Calculated properties

- amorphous Ge25Se55Te20: r2SCAN+rVV10 (remark: a learned potential made the glass) specific heat capacity in the harmonic approximation at 500 K 0.281 J/(g K), specific heat capacity in the harmonic approximation at 600 K 0.283 J/(g K)
- Si:H glass (57 at.% Si and 43 at.% H, 1.873 g/cc): r2SCAN+rVV10 (remark: a learned potential made the glass) specific heat capacity in the harmonic approximation at 100 K 0.342 J/(g K), specific heat capacity in the harmonic approximation at 150 K 0.527 J/(g K), specific heat capacity in the harmonic approximation at 200 K 0.690 J/(g K), specific heat capacity in the harmonic approximation at 250 K 0.820 J/(g K), specific heat capacity in the harmonic approximation at 300 K 0.919 J/(g K), specific heat capacity in the harmonic approximation at 400 K 1.06 J/(g K)